Relaxed structures from a DFT study of the ligand transfer F* + HCl → Cl* + HF, which hands Cl to a top Al atom (originally bonded to 5 F) on α-AlF3(01-12) at its fivefold site

They can include metastable forms and reference structures, such as a clean host or a free molecule. Learned potentials proposed many of the starting structures, and made any amorphous part.

A slab (Al48ClF144H), relaxed in r2SCAN+rVV10 with the first 56 atoms held:
194
Lattice="13.872 0 0 0.5614 13.8607 0 0 0 25" pbc="T T F"
F 6.68 0.451 6
F 13.616 0.451 6.001
F 3.353 3.916 6
F 10.285 3.914 6.001
F 6.958 7.379 6.001
F 13.898 7.383 6
F 3.633 10.847 6
F 10.57 10.849 6.001
F 1.965 0.369 7.363
F 8.901 0.369 7.363
F 3.991 1.794 7.396
F 10.927 1.794 7.397
F 5.574 3.834 7.363
F 12.509 3.834 7.362
F 0.663 5.26 7.395
F 7.6 5.259 7.396
F 2.246 7.3 7.363
F 9.181 7.299 7.362
F 4.272 8.725 7.396
F 11.207 8.725 7.395
F 5.854 10.765 7.363
F 12.791 10.765 7.363
F 0.944 12.19 7.396
F 7.88 12.19 7.396
Al 0.153 0.141 7.579
Al 7.089 0.141 7.579
Al 3.762 3.606 7.579
Al 10.697 3.606 7.58
Al 0.434 7.072 7.579
Al 7.37 7.071 7.579
Al 4.042 10.536 7.579
Al 10.978 10.537 7.579
Al 3.605 0.18 7.966
Al 10.541 0.18 7.967
Al 0.277 3.646 7.966
Al 7.214 3.645 7.967
Al 3.886 7.111 7.966
Al 10.822 7.111 7.965
Al 0.559 10.576 7.966
Al 7.494 10.576 7.966
F 6.93 1.913 8.076
F 13.866 1.913 8.076
F 2.002 3.298 8.083
F 8.938 3.297 8.086
F 3.603 5.378 8.076
F 10.539 5.378 8.075
F 5.611 6.763 8.085
F 12.546 6.763 8.082
F 7.211 8.843 8.075
F 14.147 8.843 8.077
F 2.283 10.227 8.084
F 9.219 10.228 8.083
F 3.883 12.308 8.076
F 10.819 12.308 8.077
F 5.891 13.693 8.084
F 12.827 13.693 8.084
F 11.077 3.339 9.42
F 0.811 6.808 9.425
F 7.748 6.807 9.424
F 4.418 10.264 9.424
F 11.357 10.27 9.422
F 1.093 13.731 9.421
F 8.032 13.729 9.419
F 4.122 3.355 9.455
F 3.282 0.607 9.607
F 10.23 0.604 9.615
F 6.908 4.069 9.615
F 13.853 4.075 9.615
F 3.578 7.523 9.621
F 10.51 7.536 9.614
F 7.18 10.998 9.615
F 14.119 11.001 9.616
F 5.458 0.586 10.87
F 12.397 0.6 10.881
F 0.671 2.015 10.874
F 7.616 2.008 10.871
F 2.137 4.063 10.938
F 9.071 4.065 10.871
F 4.278 5.477 10.927
F 11.213 5.484 10.879
F 5.738 7.527 10.881
F 12.673 7.534 10.88
F 0.946 8.95 10.883
F 7.883 8.947 10.885
F 2.41 10.995 10.888
F 9.346 10.994 10.876
F 4.553 12.402 10.855
F 11.495 12.411 10.879
Al 0.276 0.278 11.135
Al 7.213 0.275 11.133
Al 10.818 3.743 11.137
Al 0.553 7.208 11.143
Al 7.488 7.203 11.143
Al 4.162 10.668 11.141
Al 11.097 10.672 11.138
Al 3.891 3.737 11.211
Al 3.742 0.27 11.322
Al 10.682 0.281 11.349
Al 0.416 3.747 11.351
Al 7.36 3.74 11.351
Al 4.025 7.207 11.363
Al 10.96 7.211 11.351
Al 0.695 10.676 11.352
Al 7.633 10.674 11.35
F 3.497 2.017 11.62
F 10.429 2.042 11.613
F 5.62 3.395 11.608
F 12.531 3.418 11.593
F 7.108 5.504 11.616
F 14.031 5.513 11.613
F 2.268 6.893 11.617
F 9.207 6.888 11.611
F 3.774 8.977 11.616
F 10.71 8.975 11.613
F 5.879 10.355 11.616
F 12.814 10.355 11.614
F 7.386 12.438 11.613
F 14.317 12.441 11.615
F 2.552 13.807 11.606
F 9.49 13.811 11.611
F 6.895 0.739 12.869
F 13.866 0.745 12.878
F 10.524 4.209 12.875
F 7.184 7.676 12.877
F 14.116 7.68 12.88
F 10.788 11.138 12.874
F 3.862 11.15 12.887
F 3.643 4.162 12.956
F 4.677 13.773 13.038
F 11.089 0.003 13.062
F 0.751 3.462 13.066
F 7.782 3.456 13.058
F 11.348 6.941 13.07
F 4.42 6.967 13.08
F 1.085 10.403 13.074
F 8.024 10.413 13.073
F 4.262 2.06 14.229
F 9.074 0.647 14.349
F 11.21 2.137 14.386
F 5.775 4.083 14.363
F 0.923 5.612 14.41
F 7.889 5.614 14.394
F 2.396 7.57 14.426
F 9.335 7.576 14.423
F 4.549 9.089 14.434
F 11.481 9.076 14.405
F 12.94 11.03 14.429
F 6.011 11.056 14.416
F 1.211 12.54 14.389
F 8.18 12.547 14.42
Al 0.364 0.409 14.529
Al 7.337 0.421 14.51
F 2.13 0.601 14.534
Al 10.918 3.882 14.529
F 12.655 4.099 14.452
Al 0.657 7.348 14.528
Al 7.592 7.346 14.526
Al 4.273 10.82 14.536
Al 11.198 10.809 14.521
Al 4.041 3.822 14.687
Al 3.924 0.386 14.808
Al 10.814 0.406 14.903
Al 0.557 3.86 14.903
Al 7.494 3.869 14.898
Al 4.163 7.313 14.922
Al 11.098 7.33 14.913
Al 0.834 10.794 14.911
Al 7.777 10.796 14.914
F 2.313 3.506 15.002
F 5.697 0.078 15.071
F 12.607 0.075 15.093
F 0.228 2.044 15.135
F 7.198 2.049 15.137
F 9.295 3.553 15.084
F 3.859 5.536 15.12
F 10.786 5.533 15.128
F 5.972 7.025 15.107
F 12.899 7.034 15.1
F 0.535 9 15.138
F 7.463 9.001 15.125
F 2.643 10.524 15.105
F 9.575 10.49 15.105
F 11.064 12.466 15.106
F 4.165 12.487 15.187
F 3.771 1.009 16.444
F 4.361 3.251 16.412
H 4.095 2.241 16.546
F 0.302 4.259 16.497
F 7.232 4.292 16.482
F 3.874 7.758 16.498
F 10.813 7.76 16.493
F 0.556 11.245 16.487
F 7.475 11.227 16.49
Cl 10.4 0.931 16.937

A slab (Al48ClF144H), relaxed in r2SCAN+rVV10 with the first 56 atoms held:
194
Lattice="13.872 0 0 0.5614 13.8607 0 0 0 25" pbc="T T F"
F 6.68 0.451 6
F 13.616 0.451 6.001
F 3.353 3.916 6
F 10.285 3.914 6.001
F 6.958 7.379 6.001
F 13.898 7.383 6
F 3.633 10.847 6
F 10.57 10.849 6.001
F 1.965 0.369 7.363
F 8.901 0.369 7.363
F 3.991 1.794 7.396
F 10.927 1.794 7.397
F 5.574 3.834 7.363
F 12.509 3.834 7.362
F 0.663 5.26 7.395
F 7.6 5.259 7.396
F 2.246 7.3 7.363
F 9.181 7.299 7.362
F 4.272 8.725 7.396
F 11.207 8.725 7.395
F 5.854 10.765 7.363
F 12.791 10.765 7.363
F 0.944 12.19 7.396
F 7.88 12.19 7.396
Al 0.153 0.141 7.579
Al 7.089 0.141 7.579
Al 3.762 3.606 7.579
Al 10.697 3.606 7.58
Al 0.434 7.072 7.579
Al 7.37 7.071 7.579
Al 4.042 10.536 7.579
Al 10.978 10.537 7.579
Al 3.605 0.18 7.966
Al 10.541 0.18 7.967
Al 0.277 3.646 7.966
Al 7.214 3.645 7.967
Al 3.886 7.111 7.966
Al 10.822 7.111 7.965
Al 0.559 10.576 7.966
Al 7.494 10.576 7.966
F 6.93 1.913 8.076
F 13.866 1.913 8.076
F 2.002 3.298 8.083
F 8.938 3.297 8.086
F 3.603 5.378 8.076
F 10.539 5.378 8.075
F 5.611 6.763 8.085
F 12.546 6.763 8.082
F 7.211 8.843 8.075
F 14.147 8.843 8.077
F 2.283 10.227 8.084
F 9.219 10.228 8.083
F 3.883 12.308 8.076
F 10.819 12.308 8.077
F 5.891 13.693 8.084
F 12.827 13.693 8.084
F 4.147 3.341 9.423
F 0.816 6.801 9.421
F 7.746 6.808 9.425
F 4.419 10.271 9.425
F 11.358 10.266 9.416
F 1.099 13.727 9.417
F 8.024 13.738 9.426
F 11.061 3.358 9.456
F 3.292 0.604 9.616
F 10.227 0.6 9.614
F 6.917 4.065 9.622
F 13.834 4.083 9.606
F 3.571 7.534 9.615
F 10.508 7.518 9.616
F 7.177 10.998 9.615
F 14.118 10.998 9.616
F 5.454 0.6 10.885
F 12.398 0.59 10.862
F 0.683 2.012 10.86
F 7.603 2.017 10.896
F 2.138 4.069 10.85
F 9.072 4.065 10.939
F 4.276 5.484 10.891
F 11.213 5.473 10.937
F 5.734 7.533 10.874
F 12.677 7.521 10.866
F 0.945 8.942 10.886
F 7.88 8.95 10.887
F 2.408 10.991 10.881
F 9.341 10.996 10.869
F 4.553 12.415 10.887
F 11.495 12.405 10.867
Al 0.272 0.274 11.129
Al 7.21 0.278 11.146
Al 3.885 3.744 11.14
Al 0.552 7.202 11.135
Al 7.487 7.209 11.143
Al 4.161 10.675 11.142
Al 11.094 10.671 11.129
Al 10.824 3.732 11.215
Al 10.683 0.271 11.348
Al 0.426 3.742 11.318
Al 10.958 7.208 11.35
Al 3.742 0.284 11.354
Al 7.356 3.748 11.368
Al 4.024 7.215 11.35
Al 0.693 10.673 11.35
Al 7.631 10.679 11.353
F 3.489 2.048 11.614
F 10.435 2.021 11.621
F 5.594 3.426 11.616
F 12.565 3.397 11.606
F 7.093 5.513 11.616
F 14.051 5.5 11.619
F 2.27 6.888 11.612
F 9.201 6.893 11.616
F 3.772 8.976 11.617
F 10.706 8.976 11.592
F 12.812 10.35 11.608
F 5.876 10.354 11.615
F 7.377 12.44 11.614
F 14.321 12.437 11.614
F 2.548 13.818 11.612
F 9.487 13.805 11.607
F 6.89 0.735 12.882
F 13.836 0.752 12.863
F 3.558 4.205 12.887
F 7.163 7.676 12.877
F 14.114 7.652 12.879
F 3.852 11.143 12.88
F 10.782 11.131 12.862
F 0.9 3.473 13.029
F 10.561 4.127 12.964
F 4.113 0.018 13.079
F 7.714 3.479 13.09
F 4.411 6.943 13.071
F 11.369 6.989 13.056
F 1.082 10.389 13.068
F 8.019 10.416 13.075
F 11.657 13.838 13.055
F 12.731 4.138 14.235
F 9.06 0.641 14.328
F 11.224 2.098 14.391
F 4.209 2.154 14.424
F 5.711 4.085 14.448
F 7.861 5.624 14.43
F 2.389 7.571 14.394
F 9.318 7.606 14.389
F 4.54 9.082 14.416
F 11.489 9.084 14.397
F 6.004 11.039 14.422
F 12.941 11.029 14.414
F 1.207 12.534 14.369
F 8.156 12.547 14.441
Al 0.358 0.402 14.508
Al 7.32 0.425 14.532
F 2.099 0.625 14.452
Al 3.972 3.89 14.538
F 0.947 5.614 14.524
Al 0.649 7.369 14.531
Al 7.583 7.356 14.525
Al 4.263 10.82 14.528
Al 11.194 10.811 14.51
Al 10.985 3.856 14.704
Al 0.547 3.85 14.794
Al 3.878 0.399 14.926
Al 10.799 0.402 14.899
Al 7.507 3.866 14.933
Al 4.157 7.339 14.907
Al 11.081 7.348 14.885
Al 0.831 10.803 14.905
Al 7.771 10.797 14.923
F 10.775 5.593 15.03
F 5.677 0.11 15.091
F 12.617 0.087 15.113
F 0.232 2.075 15.078
F 7.198 2.058 15.15
F 9.282 3.564 15.107
F 3.839 5.537 15.13
F 5.949 7.036 15.103
F 12.901 7.038 15.106
F 0.532 9.005 15.145
F 7.449 9 15.134
F 2.632 10.498 15.094
F 9.571 10.487 15.096
F 4.135 12.462 15.142
F 11.067 12.458 15.085
F 2.316 3.596 15.153
F 11.628 3.685 16.422
F 13.891 4.16 16.442
F 3.593 0.826 16.508
H 12.652 3.912 16.548
F 7.18 4.29 16.507
F 3.83 7.747 16.485
F 10.802 7.768 16.471
F 0.548 11.25 16.48
F 7.473 11.203 16.506
Cl 10.319 0.816 16.942
